Simulation summary

crystal  space group  theory  result
InMg₂O₆Ru  R3, No. 146  r²SCAN  bulk modulus 159 GPa
CoPd  Cmcm, No. 63  r²SCAN  density 10.46 g/cm³; energy above competing phases 50 meV/atom; cohesive energy 4.38 eV/atom; states at Fermi level 0.59 per eV per atom
FeInO₃  R32, No. 155  r²SCAN  energy of formation -1.7 eV per atom
Fe₈Nb₃Zr  P3̄m1, No. 164  r²SCAN  energy of formation -0.1 eV per atom